Computed values

Within r2SCAN ΔSCF, an O atom (bonded to 1 Si at 1.60 Å and 1 Ta at 1.88 Å with an angle of 176°; 3.1 Å from the defect's centre; 1.8 Å into the amorphous SiO2 from the electrode's outer plane) at O on N's site (in the electrode's outer plane) in a stack of amorphous SiO2 between TaN(001) electrodes with 4.0 more O per nm² (remark: atoms' shifts narrowly missed their lab check; one small model of the interface; the shift's zero is unsure by a few tenths of an eV) is found to have an O 1s binding energy minus its average over sites 3 to 5.5 Å from the metal in amorphous SiO<sub>2</sub> without the defect of -1.54 eV.
An O atom (neighbours Ga at 1.85 Å (which has 4 O), Ga at 1.88 Å (5 O), Ga at 1.93 Å (4 O); 2.61 Å from the defect) at an O vacancy (charge 0; the missing O was bonded to 2 Ga and 1 Zn; nearest metals Ga at 1.4 Å, Zn at 1.7 Å, Ga at 1.8 Å, Zn at 3.3 Å and Ga at 3.5 Å) in amorphous Ga-Zn-O with Ga:Zn = 2:1 was studied in r2SCAN ΔSCF (remark: not checked against measurements; a learned potential made the glass), where its O 1s core-level shift (CLS) from the mean O binding energy in the pristine film equals 0.04 eV.
Within HSE06 ΔSCF, an O atom (bonded to 3 Al at 1.80 to 1.88 Å; 2.7 Å from the defect's centre; 1.4 Å into the amorphous Al2O3 from the interface) at an O vacancy with added 2 F (charge 0; 0.9 Å into the amorphous Al2O3 from the interface) in a stack of amorphous Al<sub>2</sub>O<sub>3</sub> film on a β-Ga<sub>2</sub>O<sub>3</sub>(-201) substrate (remark: atoms' shifts narrowly missed their lab check; one small model of the interface; the glass has partly ordered) is found to have a defect-induced shift in the O 1s binding energy of the same atom of -0.33 eV.
An O atom (neighbours In at 2.05 Å (which has 5 O), In at 2.13 Å (6 O), In at 2.17 Å (6 O)) in amorphous In-Ga-O with In:Ga = 2:1 (defect-free quenched configuration #6) was studied in HSE06 ΔSCF on r2SCAN geometries (remark: not checked against measurements; a learned potential made the glass), where its O 1s core-level shift (CLS) from the mean O binding energy in the pristine film equals -0.24 eV.
Within r2SCAN ΔSCF on r2SCAN+rVV10 geometries, an O atom (bonded to H and C; donating an H bond to O) of intact adsorbed acetylacetone (enol) on adsorbate-free β-Ga<sub>2</sub>O<sub>3</sub>(010) (θ = 0.73 nm⁻²) (remark: not checked against measurements; the surface is metastable, as it has a lower form; at best metastable, as a reacted form is lower; a bond of the surface opens) is found to have a ΔBE of O 1s with respect to O bonded to H and C in isolated gas-phase acetylacetone of -1.32 eV, an initial-state part of the O 1s shift (relative to O bonded to H and C in gaseous Hacac) of -0.51 eV and a final-state (screening) part of the O 1s shift (relative to O bonded to H and C in gaseous Hacac) of -0.81 eV.
An O atom (bonded to 3 Al at 1.78 to 1.85 Å; 3.5 Å from the defect's centre; 1.4 Å into the amorphous Al2O3 from the interface at the N face (000-1) of GaN) at an N dangling bond (backed by three Ga) with O in place of the N (charge 0; 1.2 Å into the GaN from the interface at the N face (000-1) of GaN) in a stack of Al2O3 on GaN(0001) was studied in HSE06 ΔSCF (remark: atoms' shifts narrowly missed their lab check; one small model of the interface; the glass has partly ordered), where its O 1s CLS vs. mean BE inside defect-free a-Al<sub>2</sub>O<sub>3</sub> equals 0.68 eV.
Within HSE06 ΔSCF, an O atom (bonded to 2 Si at 1.64 to 1.66 Å with an angle of 143°; 1.1 Å from the defect's centre; 2.2 Å into the Si from the interface) at a Si vacancy (charge +2; 2.1 Å into the Si from the interface) in a stack of SiO<sub>2</sub>/Si(001) stack stretched biaxially by 1.5% (remark: atoms' shifts narrowly missed their lab check; one small model of the interface; atoms move off their sites; includes this model's interface dipole) is found to have an O 1s CLS vs. mean BE inside defect-free a-SiO<sub>2</sub> of -0.72 eV.
An O atom (neighbours Ga at 1.87 Å (which has 4 O), In at 2.08 Å (5 O), Zn at 2.08 Å (5 O), In at 2.20 Å (6 O)) in a-InGaZnO (In:Ga:Zn = 3:2:1) (defect-free quenched configuration #8) was studied in HSE06 ΔSCF on r2SCAN geometries (remark: not checked against measurements; a learned potential made the glass), where its O 1s core-level shift (CLS) from the mean O binding energy in the pristine film equals 0.59 eV.
Mg on Hf's site next to S on O's site in monoclinic HfO2 (P21/c) (charge 0, on the O site with 3 Hf at 2.04 to 2.14 Å, atom: O with 1 S at 1.70 Å, 1 Mg at 2.10 Å and 2 Hf at 2.20 to 2.45 Å, 1.7 Å from the defect) was studied in r2SCAN ΔSCF (remark: such values missed their lab check), where its ΔE<sub>B</sub>(O 1s) relative to the same site in the perfect lattice equals 1.69 eV, its O 1s core-level binding energy shift relative to the average over O sites in the perfect crystal equals 1.45 eV, its O 1s BE shift due to initial-state effects, relative to the same lattice site in the pristine bulk equals 1.81 eV and its ΔE<sub>B</sub>(O 1s) due to final-state effects (vs. the same site in the pristine host) equals -0.12 eV.
Within PBEsol ΔSCF on r2SCAN+rVV10 geometries, an O atom (in a molecule with no bond to the surface; bonded to H and O; donating an H bond to O; one of 2 alike) of intact adsorbed H2O2 on a-InGaZnO<sub>4</sub> functionalized with OH at 6.9 groups/nm² (θ = 0.86 nm⁻²) (remark: not checked against measurements; one small patch, and a learned potential made the glass; the surface is metastable, as it has a lower form; less sure, as electrons probably drifted into a level that the hole pulls down) is found to have an O 1s core-electron binding energy shift (ΔCEBE) from the O with bonded neighbours H and O in H<sub>2</sub>O<sub>2</sub> vapour of -3.19 eV.
Within LAK ΔSCF on r2SCAN geometries, an O atom (neighbours Ga at 1.88 Å (which has 5 O), Zn at 1.88 Å (4 O), Zn at 1.92 Å (4 O); 3.15 Å from the defect) at interstitial H (charge -1; as H on metal; nearest metals Zn at 1.6 Å, Zn at 1.9 Å, Zn at 2.7 Å, Ga at 2.9 Å and Zn at 3.3 Å) in amorphous In-Ga-Zn oxide (In:Ga:Zn = 1:3:6) (remark: not checked against measurements; a learned potential made the glass; usually not the lowest form at this charge; includes a lasting rearrangement of the glass; without the cell's charged background, about 0.2 eV higher per unit of positive charge) is found to have an O 1s core-level shift (CLS) from the mean O binding energy in the pristine film of -0.41 eV.
Within r2SCAN ΔSCF, an O atom (neighbours Ga at 1.94 Å (which has 3 O), Zn at 2.01 Å (4 O), Ga at 2.03 Å (4 O), Ga at 2.05 Å (5 O); 2.3 Å from the defect) at an O vacancy (charge 0; the missing O was bonded to 3 Ga; nearest metals Ga at 1.5 Å, Ga at 1.6 Å, Ga at 2.1 Å, Ga at 3.6 Å and Ga at 3.7 Å) in amorphous Ga-Zn-O with Ga:Zn = 5:1 (remark: not checked against measurements; a learned potential made the glass) is found to have an O 1s core-level shift (CLS) from the mean O binding energy in the pristine film of -0.07 eV.
An O atom (bonded to 4 Zr at 2.08 to 2.40 Å; 2.6 Å from the defect's centre; 6.0 Å into the amorphous ZrO2 from the interface) at an O vacancy (charge +2; 5.7 Å into the amorphous ZrO2 from the interface) in a stack of amorphous ZrO<sub>2</sub> on an amorphous Al<sub>2</sub>O<sub>3</sub> substrate was studied in HSE06 ΔSCF (remark: atoms' shifts narrowly missed their lab check; one small model of the interface; includes a wider rearrangement of the stack), where its O 1s CLS vs. mean BE inside defect-free a-ZrO<sub>2</sub> equals 0.32 eV.
Within LAK ΔSCF on r2SCAN geometries, an O atom (neighbours Ga at 1.91 Å (which has 4 O), Zn at 2.02 Å (4 O), Zn at 2.15 Å (4 O), In at 2.18 Å (5 O); 2.38 Å from the defect) at an O vacancy (charge +2; the missing O was bonded to 1 In, 1 Ga and 2 Zn; nearest metals Ga at 2.1 Å, Zn at 2.4 Å, In at 2.6 Å, Zn at 2.8 Å and In at 3.1 Å) in a-InGaZnO (In:Ga:Zn = 2:1:2) (remark: not checked against measurements; a learned potential made the glass; includes a lasting rearrangement of the glass; without the cell's charged background, about 0.2 eV higher per unit of positive charge) is found to have an O 1s core-level shift (CLS) from the mean O binding energy in the pristine film of 1.10 eV.
An O atom (neighbours In at 2.07 Å (which has 5 O), In at 2.13 Å (5 O), In at 2.13 Å (5 O), In at 2.22 Å (5 O)) in amorphous In-Zn oxide (In:Zn = 5:1) (defect-free, quenched sample 7) was studied in r2SCAN ΔSCF (remark: not checked against measurements; a learned potential made the glass), where its O 1s core-level shift (CLS) from the mean O binding energy in the pristine film equals 0.36 eV.
Within HSE06 ΔSCF on r2SCAN+rVV10 geometries, an O atom (bonded to H and C; donating an H bond to O) of intact adsorbed EtCOOH on hydroxylated anatase TiO2(001), with 4.7 terminal OH per nm² (coverage 0.78 per nm²) (remark: not checked against measurements; the real surface's full reconstruction is left out) is found to have a core-level O 1s binding-energy shift (relative to O bonded to H and C in gaseous EtCOOH) of -1.50 eV.
Within LAK ΔSCF on r2SCAN geometries, an O atom (neighbours Ga at 1.85 Å (which has 4 O), Zn at 2.09 Å (5 O), In at 2.10 Å (4 O); 3.0 Å from the defect) at an O vacancy holding one H (charge +1; as H on metal; the missing O was bonded to 3 In and 1 Ga; nearest metals Ga at 1.9 Å, In at 2.3 Å, In at 2.5 Å, In at 2.8 Å and In at 3.5 Å) in a-InGaZnO (In:Ga:Zn = 10:1:1) (remark: not checked against measurements; a learned potential made the glass; without the cell's charged background, about 0.2 eV higher per unit of positive charge) is found to have an O 1s core-level shift (CLS) from the mean O binding energy in the pristine film of 0.65 eV.
Within PBEsol ΔSCF on HSE06 geometries, an O atom (bonded to 1 Si at 1.62 Å and 1 Hf at 1.97 Å with an angle of 105°; 3.2 Å from the defect's centre; 0.4 Å into the amorphous SiO2 from the interface) at an O vacancy with 2 Al in place of 2 Hf beside it (charge -2; 1.3 Å into the monoclinic HfO2 from the interface) in a stack of monoclinic HfO2(001) on amorphous SiO2 (remark: atoms' shifts narrowly missed their lab check; one small model of the interface; includes a wider rearrangement of the stack) is found to have a defect-induced shift in the O 1s binding energy of the same atom of -1.71 eV, an O 1s core-level shift in the initial-state approximation, with respect to the same atom in the absence of the defect of -1.59 eV and a ΔE<sub>B</sub>^final(O 1s), screening term only, vs. the same atom without the defect of -0.12 eV.
An O atom (bonded to N) of intact adsorbed Co(CO)3(NO) on Ir(111), with a quarter layer of O in fcc hollows (2×2) (coverage 0.98 per nm²) was studied in PBEsol ΔSCF on r2SCAN+rVV10 geometries (remark: not checked against measurements; partly dissociated, with a bond stretched by over 18%; at best metastable, as a reacted form is lower), where its ΔBE(O 1s) vs. O bonded to N in Co(CO)<sub>3</sub>(NO)(g) (adsorbate-free surface work function Φ added) equals -3.43 eV.
An O atom (in C5MoO5; bonded to C and Mo) of reacted Mo(CO)6 (split into C5MoO5 (on Pd) and CO (on Pd)) on bare Pd(111) (coverage 0.95 per nm²) was studied in PBEsol ΔSCF on r2SCAN+rVV10 geometries (remark: not checked against measurements; other products may be lower), where its O 1s XPS chemical shift (work function of the adsorbate-free surface added) from O bound to C in gas-phase molybdenum hexacarbonyl equals -3.17 eV.
Within r2SCAN ΔSCF on HSE06 geometries, an O atom (bonded to 2 Hf at 2.03 to 2.04 Å and 1 Zn at 2.07 Å; 2.4 Å from the defect's centre; 1.5 Å into the amorphous HfO2 from the interface) at an O vacancy with added NH (charge 0; 0.1 Å into the amorphous In3GaZn2O8 from the interface) in a stack of amorphous HfO2 on amorphous In3GaZn2O8 (remark: atoms' shifts narrowly missed their lab check; one small model of the interface; a lower structure may be missing) is found to have an O 1s CLS vs. mean BE inside defect-free a-HfO<sub>2</sub> of -0.81 eV.
Within PBEsol ΔSCF on HSE06 geometries, an O atom (bonded to 1 Si at 1.67 Å and 1 Al at 1.85 Å with an angle of 134°; 3.7 Å from the defect's centre; 0.2 Å into the amorphous Al2O3 from the interface) at interstitial H (charge -1; 0.9 Å into the Si from the interface) in a stack of Al<sub>2</sub>O<sub>3</sub>/Si(001) interface (remark: atoms' shifts narrowly missed their lab check; one small model of the interface) is found to have an O 1s CLS vs. mean BE inside defect-free a-Al<sub>2</sub>O<sub>3</sub> of -0.80 eV, an initial-state component of the O 1s binding-energy shift, referenced to the average peak position inside the pristine a-Al<sub>2</sub>O<sub>3</sub> of 0.19 eV and a final-state contribution to the O 1s core-level shift relative to the mean line inside defect-free amorphous Al<sub>2</sub>O<sub>3</sub> of -0.99 eV.
Within HSE06 ΔSCF, an O atom (bonded to 1 H at 0.97 Å, 1 Al at 1.80 Å and 1 Hf at 2.15 Å; bonded to the added H; 0.5 Å into the amorphous HfO2 from the interface) at an O vacancy with added H (charge +3; 1.2 Å into the amorphous HfO2 from the interface) in a stack of amorphous HfO2 on amorphous Al2O3 (remark: atoms' shifts narrowly missed their lab check; one small model of the interface; includes a wider rearrangement of the stack; atoms move off their sites; the passivant doesn't stay bonded at the defect) is found to have an O 1s CLS vs. mean BE inside defect-free a-HfO<sub>2</sub> of 2.26 eV.
Within HSE06 ΔSCF on r2SCAN geometries, an O atom (neighbours In at 2.07 Å (which has 5 O), In at 2.13 Å (6 O), In at 2.15 Å (6 O), In at 2.54 Å (4 O); 3.6 Å from the defect) at an O vacancy holding one H (charge -1; as H on metal; the missing O was bonded to 1 In and 2 Ga; nearest metals Ga at 1.7 Å, In at 1.8 Å, Ga at 2.1 Å, Ga at 3.0 Å and Ga at 3.5 Å) in amorphous In-Ga-Zn oxide (In:Ga:Zn = 2:3:1) (remark: not checked against measurements; a learned potential made the glass; the structure isn't a minimum in HSE06; metals trap two of the electrons, and in HSE06 such forms are almost never as stable as charge +1; includes a lasting rearrangement of the glass; without the cell's charged background, about 0.2 eV higher per unit of positive charge) is found to have an O 1s core-level shift (CLS) from the mean O binding energy in the pristine film of -0.61 eV.